Calculated properties

Task: estimate the rev-vdW-DF2 result for C6H6 on Si-precovered (17.7 nm⁻²), Si-terminated Mo3Si(110) (simulation cell of 1.35 nm² in the surface plane) (remark: this method missed its lab check on clean surfaces; the search may have missed a lower arrangement of the layer).
Answer: adsorption energy (negative values indicate binding) -0.64 eV and change in adsorbate binding energy from the clean surface (positive = weakened, negative = strengthened) -0.11 eV

Task: estimate the optB88-vdW//rev-vdW-DF2 result for SiCl2F2 adsorbed on the Si-terminated HfSi(210) surface (b < c < a) (remark: the same calculation in rev-vdW-DF2 missed its lab check).
Answer: adsorption energy (negative values indicate binding) -0.63 eV and reaction energy of formation from gaseous HF, SiH4, HCl and H2 -4.92 eV

Q: What does RPBE-D3//r2SCAN+rVV10 give for acetylacetone (enol) adsorbed on GaAs(110), with one OH on each top Ga and one H on each top As (non-dissociative adsorption, θ = 0.74 nm⁻²) (remark: not checked against measurements; the surface is metastable, as it has a lower form)?
A: The E_ads (negative for stable adsorption) is -0.74 eV.

Q: What does optB88-vdW//rev-vdW-DF2 give for RhCl(PF3)2 adsorbed on O-precovered Rh(111) with 10.2 O atoms per nm² (simulation cell of 1.57 nm² in the surface plane) (remark: the same calculation in rev-vdW-DF2 missed its lab check on clean surfaces)?
A: The adsorption energy (negative values indicate binding) is -2.42 eV.

Q: What does HSE06-D3//r2SCAN+rVV10 give for InMe3 adsorbed on 4H-SiC(000-1), with one H on each top C atom (coverage 1.02 per nm², intact) (remark: not checked against measurements)?
A: The E_ads (negative for stable adsorption) is -0.68 eV.

Task: estimate the optB88-vdW//rev-vdW-DF2 result for Al(CH3)2I* on Al/Cu-terminated η2-CuAl(001), Miller indices in the b < c < a setting (remark: the same calculation in rev-vdW-DF2 missed its lab check).
Answer: adsorption energy (negative values indicate binding) -1.80 eV and formation energy relative to Al(s), CH4(g), HI(g) and H2(g) -1.73 eV

Task: estimate the rev-vdW-DF2 result for N2O adsorbed on a (111) iridium surface already carrying 1.9 ethylcyclopentadienyl ligands per square nanometer (simulation cell of 1.61 nm² in the surface plane) (remark: this method missed its lab check on clean surfaces).
Answer: adsorption energy (negative values indicate binding) -0.85 eV

Q: What does RPBE-D3//r2SCAN+rVV10 give for acetylacetone (enol) adsorbed on Ge(111), with one H on each top Ge atom (non-dissociative adsorption, θ = 0.80 nm⁻²) (remark: not checked against measurements)?
A: The E_ads (negative for stable adsorption) is -0.35 eV.

Q: What does r2SCAN+rVV10//rev-vdW-DF2 give for Al(CH3O)(CH3)2 adsorbed on Al-terminated D023-ZrAl3(110) (remark: the same calculation in rev-vdW-DF2 missed its lab check; some starts fell apart, so it may be short-lived)?
A: The adsorption energy (negative values indicate binding) is -2.16 eV and the formation energy relative to Al(s), CH4(g), H2O(g) and H2(g) is -0.27 eV.

Q: What does optB88-vdW//rev-vdW-DF2 give for adsorbed SiBr2I2 on Si-terminated Mo5Si3(110) (remark: the same calculation in rev-vdW-DF2 missed its lab check)?
A: The adsorption energy (negative values indicate binding) is -2.44 eV and the reaction energy of formation from gaseous HBr, SiH4, HI and H2 is -5.34 eV.

Task: estimate the ωB97M-V//r2SCAN+rVV10 result for O3 adsorbed on α-cristobalite SiO2(101) with 4.9 OCH3 per nm² (coverage 0.61 per nm², intact) (remark: not checked against measurements; at best metastable, as a reacted form is lower in r2SCAN+rVV10).
Answer: E_ads (negative for stable adsorption) -0.17 eV

Q: What does optB88-vdW//rev-vdW-DF2 give for Ru(Me-amd)2(CO)2 adsorbed on Ru(0001) precovered with 1.9 Me-amd per nm² (1.59 nm² cell, Me-amd: N,N'-dimethylacetamidinate) (remark: the same calculation in rev-vdW-DF2 missed its lab check on clean surfaces)?
A: The adsorption energy (negative values indicate binding) is -3.60 eV and the change in adsorbate binding energy from the clean surface (positive = weakened, negative = strengthened) is 1.01 eV.

Task: estimate the r2SCAN+rVV10//rev-vdW-DF2 result for SiCl4 adsorbed on Si-terminated C54-TiSi2(111) precovered with 3.3 (Cp) per nm² (simulation cell of 1.82 nm² in the surface plane) (remark: the same calculation in rev-vdW-DF2 missed its lab check on clean surfaces).
Answer: adsorption energy (negative values indicate binding) -0.44 eV

Q: What does r2SCAN+rVV10//rev-vdW-DF2 give for Co(EtCp)2 adsorbed on Co/Si-terminated CoSi2(110) (remark: the same calculation in rev-vdW-DF2 missed its lab check)?
A: The adsorption energy (negative values indicate binding) is -1.74 eV and the formation energy w.r.t. Co(s) + CH4(g) + H2(g) is 14.56 eV.

Q: What does optB88-vdW//rev-vdW-DF2 give for Al(N(CH3)2)3 adsorbed on Al/Ni-terminated NiAl(110) precovered with 2.4 dmap per nm² (1.64 nm² cell, dmap: 1-dimethylamino-2-propoxide) (remark: the same calculation in rev-vdW-DF2 missed its lab check on clean surfaces; the surface itself rearranges; the layer rearranges into a higher form than its reference, and a lower one may exist; the layer has a lower arrangement that the search missed)?
A: The adsorption energy (negative values indicate binding) is -1.25 eV and the change in adsorbate binding energy from the clean surface (positive = weakened, negative = strengthened) is 1.44 eV.

Task: estimate the r2SCAN+rVV10//rev-vdW-DF2 result for a NH3 adsorbate on Si-terminated TaSi2(10-12) bearing 7.9 N atoms nm⁻² (simulation cell of 1.53 nm² in the surface plane) (remark: the same calculation in rev-vdW-DF2 missed its lab check on clean surfaces; the surface itself rearranges; the search may have missed a lower arrangement of the layer; may include a further rebuilding of the surface).
Answer: adsorption energy (negative values indicate binding) -1.76 eV and change in adsorbate binding energy from the clean surface (positive = weakened, negative = strengthened) -0.79 eV

Task: estimate the optB88-vdW//rev-vdW-DF2 result for HI adsorbed on Mo(110) precovered with 4.5 N(CH3)2 per nm² (1.12 nm² cell) (remark: the same calculation in rev-vdW-DF2 missed its lab check on clean surfaces; the layer rearranges into a higher form than its reference, and a lower one may exist).
Answer: adsorption energy (negative values indicate binding) -0.50 eV

Q: What does r2SCAN+rVV10 give for WOCl4 adsorbed on bare monoclinic ZrO2(-111) (coverage 0.75 per nm², intact) (remark: not checked against measurements; partly dissociated, with a bond stretched by over 18%)?
A: The E_ads (negative for stable adsorption) is -3.13 eV.

Task: estimate the r2SCAN+rVV10 result for Ta(NtBu)(NEt2)3 adsorbed on Si(111), with one Cl on each top Si atom (coverage 0.65 per nm², intact) (remark: not checked against measurements; the gap nearly closes, so it's sensitive to the cell and method).
Answer: E_ads (negative for stable adsorption) -0.79 eV

Q: What does optB88-vdW//rev-vdW-DF2 give for the Al(CH3)3 adsorbate on the RhAl(110) slab with mixed Al–Rh termination and a pre-existing Al adlayer of 15.8 atoms/nm² (simulation cell of 1.01 nm² in the surface plane) (remark: the same calculation in rev-vdW-DF2 missed its lab check on clean surfaces)?
A: The adsorption energy (negative values indicate binding) is -1.18 eV and the change in adsorbate binding energy from the clean surface (positive = weakened, negative = strengthened) is 0.24 eV.

Q: What does rev-vdW-DF2//r2SCAN+rVV10 give for C2H4 on aminated m-HfO2(001) (3.8 bridging NH2 and 3.8 bridging OH per nm²) (non-dissociative adsorption, θ = 0.95 nm⁻²) (remark: not checked against measurements; the surface is metastable, as it has a lower form)?
A: The E_ads (negative for stable adsorption) is -0.28 eV.

Task: estimate the optB88-vdW//rev-vdW-DF2 result for SiH3CH3 adsorbed on Ni-terminated δ-Ni2Si(100) (axes b < a < c) precovered with 7.6 CH3 per nm² (1.05 nm² cell) (remark: the same calculation in rev-vdW-DF2 missed its lab check on clean surfaces).
Answer: adsorption energy (negative values indicate binding) -0.33 eV

Task: estimate the rev-vdW-DF2 result for I adsorbed on the Ni/Si-terminated (111) surface of NiSi with 6.9 preadsorbed Cl atoms per nm² (simulation cell of 1.16 nm² in the surface plane) (remark: this method missed its lab check on clean surfaces).
Answer: adsorption energy (negative values indicate binding) -2.16 eV and change in adsorbate binding energy from the clean surface (positive = weakened, negative = strengthened) 0.64 eV

Q: What does RPBE//rev-vdW-DF2 give for TiI4 adsorbed on Al-terminated Al3Ti(110) precovered with 5.7 C2H5 per nm² (1.4 nm² cell) (remark: the same calculation in rev-vdW-DF2 missed its lab check on clean surfaces)?
A: The adsorption energy (negative values indicate binding) is 0.30 eV.

Q: What does RPBE//rev-vdW-DF2 give for the SiH4/WSi2(112) adsorption system (tetragonal phase, Si-terminated, 14.5 Si/nm² preadsorbed) (simulation cell of 1.24 nm² in the surface plane) (remark: the same calculation in rev-vdW-DF2 missed its lab check on clean surfaces; the surface itself rearranges; the layer rearranges into a lower form than its reference; an adsorbed state may be short-lived; the search may have missed a lower arrangement of the layer)?
A: The adsorption energy (negative values indicate binding) is -0.09 eV and the change in adsorbate binding energy from the clean surface (positive = weakened, negative = strengthened) is -0.19 eV.

Task: estimate the ωB97M-V//r2SCAN+rVV10 result for O3 adsorbed on fluorinated anatase TiO2(001) with 4.7 terminal F per nm² (non-dissociative adsorption, θ = 0.78 nm⁻²) (remark: not checked against measurements; the real surface's reconstruction is left out).
Answer: E_ads (negative for stable adsorption) -0.38 eV

Q: What does rev-vdW-DF2 give for CHCCHCHCHO adsorbed on Pt(111) (remark: this method missed its lab check)?
A: The adsorption energy (negative values indicate binding) is -3.29 eV and the formation energy taking CH4(g), H2O(g) and H2(g) as reference states is 5.82 eV.

Task: estimate the ωB97M-V//r2SCAN+rVV10 result for GaMe3 adsorbed on GaN(0001), with three Cl for every four top Ga atoms (non-dissociative adsorption, θ = 0.95 nm⁻²) (remark: not checked against measurements; partly dissociated, with a bond stretched by over 18%; the slab has an unscreened polarization field; at best metastable, as a reacted form is lower in r2SCAN+rVV10; a bond of the surface opens).
Answer: E_ads (negative for stable adsorption) -0.82 eV

Q: What does r2SCAN+rVV10//rev-vdW-DF2 give for Al(hfac)I2 adsorbed on Al/Cu-terminated θ-CuAl2(101) (hfac: hexafluoroacetylacetonate) (remark: the same calculation in rev-vdW-DF2 missed its lab check; some starts fell apart, so it may be short-lived)?
A: The adsorption energy (negative values indicate binding) is -2.07 eV and the formation energy with respect to solid Al and gas-phase HI, H2O, CH4, HF and H2 is 4.61 eV.

Task: estimate the r2SCAN+rVV10//rev-vdW-DF2 result for SiH4 adsorbed on Si-terminated tetragonal MoSi2(112) precovered with 3.6 (Cp) per nm² (simulation cell of 1.65 nm² in the surface plane) (remark: the same calculation in rev-vdW-DF2 missed its lab check on clean surfaces; the search may have missed a lower arrangement of the layer).
Answer: adsorption energy (negative values indicate binding) -0.22 eV

Q: What does r2SCAN+rVV10 give for Ti(OiPr)4 adsorbed on W(110), with half a layer of O in threefold hollows (2×1) (non-dissociative adsorption, θ = 0.59 nm⁻²) (remark: not checked against measurements)?
A: The E_ads (negative for stable adsorption) is -2.49 eV.

Q: What does ωB97M-V//r2SCAN+rVV10 give for SiH3(NMe2) adsorbed on β-Si3N4(0001) with 6.0 Cl and 6.0 NH per nm² (non-dissociative adsorption, θ = 0.67 nm⁻²) (remark: not checked against measurements)?
A: The E_ads (negative for stable adsorption) is -0.37 eV.